- 4H-SiC, pair made of a Si-on-C antisite and a Mg dopant on a Si site (SiC–MgSi), 4H polytype, charge +1, spin 1/2, on the hexagonal site of Si and the quasi-cubic site of C, about Cs symmetry, nucleus: C with 4 Si at 1.88 to 1.90 Å, 3.24 Å from the atom with the most spin, mean of 2 alike: HSE06 (remark: this charge is never the stable one) ¹³C isotropic hyperfine parameter a_iso 22.4 MHz, axial component b of the carbon-13 hyperfine tensor (A∥ = a + 2b) 6.31 MHz, Voronoi spin population of the atom 0.061 electrons, PAW-sphere s spin population of the atom 0.004 electrons, p-projected spin magnetization within the atom's PAW sphere 0.033 electrons
- C (space group Fd-3m), Nb on C's site, charge 0, spin 1/2, about D2d symmetry, nucleus: C with 3 C at 1.49 to 1.50 Å and 1 Nb at 1.89 Å, 1.89 Å from the atom with the most spin, mean of 4 alike: PBEsol on HSE06 geometries ¹³C isotropic hyperfine parameter a_iso -9.47 MHz, axial component b of the carbon-13 hyperfine tensor (A∥ = a + 2b) -0.77 MHz, Voronoi spin population of the atom 0.026 electrons